Simulation summary

compound; symmetry; case; method; remark; result
ordered AlSb0.75As0.25; P-43m; aluminum-site hafnium (HfAl), chemically ordered alloy; DD-RSH-CAM; "a further charge may be stable; this method missed its lab check"; "most positive stable charge 1 e; minimum stable charge q_min 0.00 e"
zinc-blende ZnS; F-43m; Mo on Zn's site; DFT-HSE06; -; "most positive stable charge 2 e; minimum stable charge q_min -1 e"
stibnite Sb2S3; Pnma; As on S's site, on the 4c site with 3 Sb neighbours at a mean 2.72 Å; r²SCAN+rVV10 with HSE06 band edges; "a further charge may be stable; this method missed its lab check"; "most positive stable charge 5 e; minimum stable charge q_min -1 e"
cubic BAs; -; boron-site iridium (IrB); r²SCAN with HSE06 band edges; a charge may not be stable; most positive stable charge 2 e
rhombohedral BaTiO3; R3m; Pd on Ba's site; DFT-HSE06; -; "most positive stable charge 2 e; minimum stable charge q_min -2 e"
orthorhombic ZrPbO3; -; lead-site gadolinium (GdPb), Wyckoff letter h, multiplicity 4, 8-fold coordinated by O, mean bond length 2.73 Å; DFT-HSE06; "the carriers may be the host's own; this method missed its lab check"; most positive stable charge 1 e
Aurivillius-phase SrBi2Ta2O9; Cmc21; Sc on Ta's site; r²SCAN with HSE06 band edges; a further charge may be stable; "most positive stable charge 0.00 e; minimum stable charge q_min -2 e"
ordered In0.5Al0.5P; P-4m2; aluminum-site chromium (CrAl); DD-RSH-CAM; this method missed its lab check; "most positive stable charge 0.00 e; minimum stable charge q_min -1 e"
MgZn3Se4; P-43m; interstitial Pt, an ordered alloy; r²SCAN with HSE06 band edges; a lower state may be missing; "most positive stable charge 2 e; minimum stable charge q_min 0.00 e"
BiSbTe3; P2/m; antimony-site gold (AuSb), chemically ordered alloy; r²SCAN+rVV10 with HSE06 band edges; "a further charge may be stable; this method missed its lab check"; "most positive stable charge -1 e; minimum stable charge q_min -2 e"
argutite (GeO2); -; nitrogen at an interstitial site (N_i); r²SCAN with HSE06 band edges; "a lower state may be missing; a further charge may be stable"; most positive stable charge 3 e
Mo-site Bi in free-standing 2H-MoSe2 single layer; -; -; dielectric-dependent range-separated hybrid r²SCAN; a charge is only barely stable; "stable charge state, max. 1 e; most negative thermodynamically stable charge -2 e"
wurtzite BeO; -; beryllium-site scandium (ScBe); DFT-HSE06; this method missed its lab check; most positive stable charge 1 e
antimonselite (Sb2Se3); -; antimony-site calcium (CaSb), Wyckoff 4c, CN = 6 (Se), d_avg = 2.95 Å; DD-RSH-CAM; this method missed its lab check; "most positive stable charge 1 e; minimum stable charge q_min -1 e"
ordered Mg0.125Zn0.875Se; F-43m; magnesium-site gold (AuMg), chemically ordered alloy; DFT-HSE06; -; "most positive stable charge 1 e; minimum stable charge q_min -1 e"
ordered In0.25Al0.75P; P-43m; indium-site antimony (SbIn), chemically ordered alloy; DD-RSH-CAM; -; "most positive stable charge 2 e; minimum stable charge q_min -1 e"
MgZnO2; Pmc21; Al on Zn's site, an ordered alloy; DFT-HSE06; "a further charge may be stable; this method missed its lab check"; "most positive stable charge 1 e; minimum stable charge q_min 0.00 e"
rhombohedral LaAlO3; R-3c; interstitial Ar; DFT-HSE06; "the carriers may be the host's own; a lower state may be missing; this method missed its lab check"; "most positive stable charge 2 e; minimum stable charge q_min 0.00 e"
zinc-blende AlP; F-43m; interstitial Pd; DD-RSH-CAM; "a lower state may be missing; a further charge may be stable; a charge may not be stable; this method missed its lab check"; most positive stable charge 2 e
rhombohedral Bi2Se3; R-3m; silver at an interstitial site (Ag_i); DD-RSH-CAM; "a lower state may be missing; this method missed its lab check"; "most positive stable charge 1 e; minimum stable charge q_min 0.00 e"
Ga7AlAs8; F-43m; Cu on Ga's site, an ordered alloy, on the 4a site with 4 As neighbours at a mean 2.46 Å; r²SCAN with HSE06 band edges; this method missed its lab check; "most positive stable charge 0.00 e; minimum stable charge q_min -2 e"
ordered Ga0.75Al0.25P; P-43m; aluminum-site potassium (KAl), chemically ordered alloy; DFT-HSE06; -; "most positive stable charge 1 e; minimum stable charge q_min -2 e"
cubic La2O3; Ia-3; lanthanum-site magnesium (MgLa), 8a site, CN = 6 (O), d_avg = 2.45 Å; DFT-HSE06; "a further charge may be stable; not checked against measurements"; "most positive stable charge 2 e; minimum stable charge q_min -1 e"
B3 AlSb; -; aluminum-site palladium (PdAl); DFT-HSE06; -; most positive stable charge 1 e